First-principles data

Crystal	Symmetry	Method	Polycrystalline longitudinal elastic wave velocity vl [km s⁻¹]	Speed of sound (shear waves, polycrystal) [km s⁻¹]	Debye characteristic temperature from elastic data [K]
Sc6Al2CO	Fm-3m	SevenNet-0 (machine-learned potential)	6.704	3.522	450.4